Q: What does DFT (PBEsol) give for silver lithium titanium sulfide (Ag$_2$Li$_2$TiS$_4$) [I$\bar{4}$2m, #121]?
A: The onset of the high-absorption region (α ≥ 10/μm) is 2.200 eV, the optical reflectance for 589 nm light is 31.69 %, the real part of the complex refractive index at 589 nm is 3.549, the absorption index k at 589 nm is 0.299, the real part of the complex refractive index at 193 nm is 2.041 and the absorption index k at 193 nm is 0.999.

Task: estimate the r2SCAN+rVV10 result for Hf$_6$Co$_4$Si$_3$Ge$_3$ [Amm2, #38] (remark: doubtful: it includes the strain energy of another functional's geometry).
Answer: formation energy from the elements -0.74 eV/atom

Task: estimate the LAK result for Ca$_6$SnSiO$_2$ [P4/mmm, #123] (P4/mmm ordered phase, 67% dissimilar pairs) (remark: doubtful: it includes the strain energy of another functional's geometry).
Answer: E − E(Fm$\bar{3}$m ordering) -3.524 meV per atom

Task: estimate the HSEsol result for aluminum gallium tin sulfide (AlGa$_3$Sn$_4$S$_4$) [Pm, #6] (at 4.5 GPa).
Answer: calculated band-gap energy 0.00 eV

Q: What does r2SCAN meta-GGA give for a 2D form of hafnium titanium sulfide (Hf$_3$TiS$_8$) (+1.5% in-plane biaxial strain)?
A: The calculated band-gap energy is 1.06 eV.

Q: What does PBEsol+DMFT give for Pd3NiCu2 [P4/mmm]?
A: The largest long-lived d-shell local moment in the paramagnetic state is 0.892 Bohr magnetons and the largest equal-time local magnetic moment of any d shell is 1.059 Bohr magnetons.

Task: estimate the r2SCAN meta-GGA result for ScTaPt4Ga2 [P-6m2] (at 3 GPa).
Answer: volume change -1.486 %

Task: estimate the PET-MAD-S 1.6 (machine-learned potential) result for In3B2Sb5 [C2/m].
Answer: volume per atom 24.5 Å³ per atom

Q: What does r2SCAN+rVV10 give for YOBr [P4/nmm]?
A: The calculated band-gap energy is 4.89 eV.

Task: estimate the r2SCAN meta-GGA result for Cr5Ir [P4/mmm] (on the lattice of Co5Ir).
Answer: calculated band-gap energy 0.00 eV

Task: estimate the r2SCAN meta-GGA result for HfZnGa2 [P4/mmm].
Answer: volume per atom 16.1 Å³ per atom

Task: estimate the DFT (PBEsol) result for cesium lithium iodide (CsLi$_2$I$_3$) [P$\bar{4}$m2, #115].
Answer: C$_{33}$ 20.40 GPa, C$_{44}$ 7.90 GPa, VRH Poisson's ratio 0.308, v$_L$ (polycrystal) 2.420 km s⁻¹, polycrystalline transverse sound velocity 1.275 km s⁻¹ and Debye temperature derived from elastic moduli 128.2 K